Calculated properties

Mg₂MnTi₃O₈ (R3̄m) was studied in DFT (r2SCAN), where its bulk modulus K equals 172 GPa.
HfOs (Pm-3m) was studied in DFT (r2SCAN), where its E_f equals -0.8 eV/atom. Measurements on it find a formation enthalpy of -93.4 kJ/mol.
Within hybrid DFT (HSE06), ordered ZnSnAs₁.₅P₀.₅ (C2) is found to have a calculated minimum direct band gap of 0.97 eV.
LiPdH (P4/mmm) was studied in isotropic Eliashberg theory in r2SCAN, where its superconducting critical temperature Tc from the isotropic Eliashberg equations equals 0.5 K.